DFT results

clean copper (100) surface, ordered monolayer of the carboxylic acid C13H26O2 (R-COOH → RCOO* + ½ H2, R = dodecyl), 3.94 × 10¹⁴ molecules/cm², 1 per cell
functional: BEEF-vdW on rev-vdW-DF2 geometries
remark: not checked against measurements
monolayer formation energy per molecule from the uncoated substrate and the vapor (negative values favorable): -1.33 eV
work function Φ of the uncoated substrate: 4.73 eV

clean cobalt (0001) surface, ordered monolayer of the amine C4H11N (R-NH2 → RNH2*, R = butyl), 5.44 × 10¹⁴ molecules/cm², 2 per cell
functional: rev-vdW-DF2
remark: not checked against measurements
monolayer formation energy per molecule from the uncoated substrate and the vapor (negative values favorable): -0.97 eV
reaction energy per unit area relative to the uncoated surface and gas-phase molecules (negative = favorable): -5.3 eV/nm²
work function Φ of the uncoated substrate: 5.23 eV

bare monoclinic HfO2(001), ordered monolayer of the phosphonic acid C11H25O3P (R-PO(OH)2 → RPO3H* + H*, R = undecyl, H* on a surface anion), 2.53 molecules per nm², 2 per cell
functional: rev-vdW-DF2
remark: not checked against measurements; protons moved, so the layer isn't quite the equation's product; includes a rearrangement of the surface
monolayer formation energy per molecule from the uncoated substrate and the vapor (negative values favorable): -4.53 eV
reaction energy per unit area relative to the uncoated surface and gas-phase molecules (negative = favorable): -11.5 eV/nm²

alpha-phase Al2O3 with a clean exposed (0001) plane, ordered monolayer of the phosphonic acid C4H11O3P (R-PO(OH)2 → RPO3H* + H*, R = butyl, H* on a surface anion), 2.56 × 10¹⁴ molecules/cm², 1 per cell
functional: r²SCAN+rVV10 on rev-vdW-DF2 geometries
remark: not checked against measurements; protons moved, so the layer isn't quite the equation's product; includes a rearrangement of the surface
monolayer formation energy per molecule from the uncoated substrate and the vapor (negative values favorable): -4.88 eV

clean tungsten (110) surface, ordered monolayer of the amine C4H11N (R-NH2 → RNH2*, R = butyl), 4.04 × 10¹⁴ molecules/cm², 2 per cell
functional: r²SCAN+rVV10 on rev-vdW-DF2 geometries
remark: not checked against measurements
monolayer formation energy per molecule from the uncoated substrate and the vapor (negative values favorable): -1.47 eV
work function Φ of the uncoated substrate: 5.02 eV

bare anatase TiO2(101), ordered monolayer of the carboxylic acid C19H38O2 (R-COOH → RCOO* + H*, R = octadecyl, H* on a surface anion), 3.45 molecules per nm², 2 per cell
functional: optB88-vdW on rev-vdW-DF2 geometries
remark: not checked against measurements
monolayer formation energy per molecule from the uncoated substrate and the vapor (negative values favorable): -3.45 eV

clean molybdenum (110) surface, ordered monolayer of the phosphonic acid C11H23O3P (R-PO(OH)2 → RPO3H* + ½ H2, R = undec-10-enyl), 4.09 × 10¹⁴ molecules/cm², 2 per cell
functional: rev-vdW-DF2
remark: not checked against measurements
monolayer formation energy per molecule from the uncoated substrate and the vapor (negative values favorable): -3.55 eV
reaction energy per unit area relative to the uncoated surface and gas-phase molecules (negative = favorable): -14.5 eV/nm²
work function Φ of the uncoated substrate: 4.83 eV

clean ruthenium (0001) surface, ordered monolayer of the thiol C11H24OS (R-SH → RS* + ½ H2, R = 11-hydroxyundecyl), 5.29 × 10¹⁴ molecules/cm², 1 per cell
functional: optB88-vdW on rev-vdW-DF2 geometries
remark: not checked against measurements
monolayer formation energy per molecule from the uncoated substrate and the vapor (negative values favorable): -3.29 eV

H-passivated Ge(100)-2×1 surface with H–Ge–Ge–H dimers, ordered monolayer of the alkyne C6H10 (Ge-H* + R-C≡CH → Ge-CH=CHR*, R = butyl), 3.13 × 10¹⁴ molecules/cm², 1 per cell
functional: rev-vdW-DF2
remark: not checked against measurements
monolayer formation energy per molecule from the uncoated substrate and the vapor (negative values favorable): -2.15 eV
reaction energy per unit area relative to the uncoated surface and gas-phase molecules (negative = favorable): -6.7 eV/nm²

clean gold (111) surface, ordered monolayer of the phosphonic acid C8H19O3P (R-PO(OH)2 → RPO3* + H2, R = octyl), 3.43 × 10¹⁴ molecules/cm², 1 per cell
functional: optB88-vdW on rev-vdW-DF2 geometries
remark: not checked against measurements; without the herringbone reconstruction
monolayer formation energy per molecule from the uncoated substrate and the vapor (negative values favorable): 0.34 eV

bare (001) surface of the monoclinic polymorph of WO3, ordered monolayer of the amine C12H27N (R-NH2 → RNH2*, R = dodecyl), 3.69 × 10¹⁴ molecules/cm², 2 per cell
functional: optB88-vdW on rev-vdW-DF2 geometries
remark: not checked against measurements
monolayer formation energy per molecule from the uncoated substrate and the vapor (negative values favorable): -2.94 eV

pristine Cu2O(111), ordered monolayer of the amine C4H11N (R-NH2 → RNH2*, R = butyl), 4.84 × 10¹⁴ molecules/cm², 3 per cell
functional: optB88-vdW on rev-vdW-DF2 geometries
remark: not checked against measurements; a non-stoichiometric surface may be more stable; not every molecule is bonded to the surface; includes a rearrangement of the surface
monolayer formation energy per molecule from the uncoated substrate and the vapor (negative values favorable): -1.73 eV

pristine TiN(100), ordered monolayer of the thiol C6H6S (R-SH → RS* + ½ H2, R = phenyl), 4.48 × 10¹⁴ molecules/cm², 2 per cell
functional: optB88-vdW on rev-vdW-DF2 geometries
remark: not checked against measurements
monolayer formation energy per molecule from the uncoated substrate and the vapor (negative values favorable): -1.59 eV

clean rhodium (111) surface, ordered monolayer of the thiol C4H10S (R-SH → RS* + ½ H2, R = butyl), 4.02 × 10¹⁴ molecules/cm², 1 per cell
functional: rev-vdW-DF2
remark: not checked against measurements
monolayer formation energy per molecule from the uncoated substrate and the vapor (negative values favorable): -2.25 eV
reaction energy per unit area relative to the uncoated surface and gas-phase molecules (negative = favorable): -9.0 eV/nm²
work function Φ of the uncoated substrate: 5.46 eV

hydroxylated α-cristobalite SiO2(101) with 4.9 OH/nm² as single silanols, ordered monolayer of the silanetriol C12H12O3Si (O-H* + R-Si(OH)3 → O-Si(OH)2R* + H2O, R = biphenyl-4-yl), 2.45 × 10¹⁴ molecules/cm², 1 per cell
functional: BEEF-vdW on rev-vdW-DF2 geometries
remark: not checked against measurements; the silanes aren't cross-linked
monolayer formation energy per molecule from the uncoated substrate and the vapor (negative values favorable): -1.13 eV

bare wurtzite ZnO(10-10), ordered monolayer of the thiol C8H18S (R-SH → RS* + H*, R = octyl, H* on a surface anion), 2.98 × 10¹⁴ molecules/cm², 1 per cell
functional: rev-vdW-DF2
remark: not checked against measurements
monolayer formation energy per molecule from the uncoated substrate and the vapor (negative values favorable): -2.49 eV
reaction energy per unit area relative to the uncoated surface and gas-phase molecules (negative = favorable): -7.4 eV/nm²